Calculated properties

tetragonal BaLa₂ZnO₅ (I4/mcm, no. 140), Ba vacancy by r2SCAN with HSE06 band edges (remark: further charges may be stable) => transition level ε(1-/2+) measured from the VBM 0.31 eV, transition level ε(1-/2+) measured down from the CBM 4.34 eV, transition level ε(2-/1-) measured from the VBM 0.62 eV, transition level ε(2-/1-) measured down from the CBM 4.03 eV
cubic diamond (carbon), C interstitial neighboring Al at a substitutional site by DFT-HSE06 (remark: Al_C–C_i(+2) has rearranged away from the named sites) => net spin magnetic moment ms at defect charge +2 1 μ_B
rhombohedral MgZnSeS (R3m, no. 160), Zn vacancy by DD-RSH-CAM (remark: further charges may be stable) => transition level ε(2-/1-) measured from the VBM 1.59 eV, transition level ε(2-/1-) measured down from the CBM 2.27 eV
Sc2NiPtC (P4/mmm), neutral Sc vacancy, Sc-rich by DFT-r2SCAN => ΔM_tot 0.0 μ_B
hexagonal Hf₆NiSb₂ (P6̄2m, no. 189), neutral Ni vacancy, nickel-rich environment by DFT-r2SCAN => E_f (unrelaxed) 2.46 eV, ΔM_tot 0.0 μ_B
cubic GaMo₄Te₄Se₄ (111) surface (F4̄3m, no. 216), Ga-terminated, with Se beneath by DFT-r2SCAN => vacuum work function 5.26 eV
indium monophosphide, P vacancy neighboring a Se-for-P substitution by DFT-HSE06 => pair binding energy for Fermi level at the valence band maximum (isolated defects minus complex) -0.65 eV, pair binding energy for Fermi level in the middle of the gap (isolated defects minus complex) -0.08 eV
orthorhombic copper metagermanate (Pmma, no. 51), copper–germanium anti-site defect pair, charge: 0 by r2SCAN+rVV10 => formation energy of a pair of neighbouring anti-site defects 2.16 eV
ZrSiO4 (I41/amd), F on O's site by DFT-HSE06 (remark: the host may rearrange around F_O(-1); shallow levels aren't counted) => lowest stable net charge -1 e
NiPd3 (P4/mmm), (102) surface, ending in Pd over NiPd by DFT-r2SCAN => out-of-plane displacement of outer palladium atoms (positive away from the slab centre) -0.02 Å
orthorhombic lanthanum orthotantalate, Ta interstitial by DD-RSH-CAM (remark: The perfect crystal gains by a distortion that a defect or a carrier set off in another calculation, so it is probably unstable at 0 K, and these numbers are for the undistorted form) => ZPL for capture of a valence-band hole (initial charge state +4) 4.94 eV, structural relaxation energy after a defect of charge +4 captures a hole 0.98 eV, luminescence band maximum for radiative capture of a hole by the defect with charge +4 3.95 eV, emission linewidth at 300 K for hole capture by the +4 charge state 0.67 eV
monoclinic LaMoO₄ (111̄) surface (C2/c, no. 15), terminated by half a layer of O, with Mo, O, O, La, O, O, La, O, O, Mo, 2 O and Mo beneath by r2SCAN+U => magnetic moment within the atomic spheres of the uppermost Mo atoms 0.40 μ_B